First-principles data

[DFT-r2SCAN] antarcticite (CaCl2·6H2O): NLO coefficient d_powder = 0.12 pm/V, max. d_SHG (all polarizations parallel) = 0.17 pm/V, Miller coefficient = 0.040 pm/V
[r2SCAN + spin-orbit coupling] indium(I) tetrafluoroborate (InBF4) in No. 31, negative charge carriers (e⁻): thermopower at 900 K for a doping level of 1e+18 cm⁻³ = -734 μV/K, thermopower at 900 K for a doping level of 1e+19 cm⁻³ = -536 μV/K, thermopower at 900 K for a doping level of 1e+20 cm⁻³ = -340 μV/K, thermopower at 900 K for a doping level of 1e+21 cm⁻³ = -157 μV/K
[HSE06 + spin-orbit coupling] Bi2MgO6 in P42/mnm, electrons: thermopower at 600 K for a doping level of 1e+18 cm⁻³ = -388 μV/K, thermopower at 600 K for a doping level of 1e+19 cm⁻³ = -200 μV/K, thermopower at 600 K for a doping level of 1e+20 cm⁻³ = -65 μV/K
[r2SCAN+rVV10 and r2SCAN] K2AgBi in Cmcm: effective longitudinal optical phonon frequency = 13 meV
[r2SCAN+U] CoNbO4 in No. 12, at 300 K: cubic anharmonicity of the forces at classical thermal amplitudes as a percentage of the harmonic term = 13, four-phonon percentage of the total scattering rate of heat-carrying phonons = 3, percentage contribution of tunneling to thermal conductivity = 1
[DFT-HSE06] Co(VO)2(PO4)2·4H2O in No. 2: clamped-ion dielectric permittivity ε(∞) = 2.81, refractive index n = 1.68, birefringence δ = 0.011, sub-bandgap reflectance = 0.064, electronic polarizability = 23.5 Å³ per formula unit
[DFT-r2SCAN] BaCaGe in P4/nmm, at 300 K: median mean free path Λ of thermal energy carriers = 5.1 nm, median heat-carrier speed = 1.8 km/s, median heat-carrier lifetime = 3.7 ps
[DFT-r2SCAN] DyTiO3Cl in No. 12: position of the strongest infrared absorption band = 353 1/cm, maximum IR mode intensity = 1434 km/mol, total integrated IR intensity = 6629 km/mol, highest polar LO phonon frequency = 815 1/cm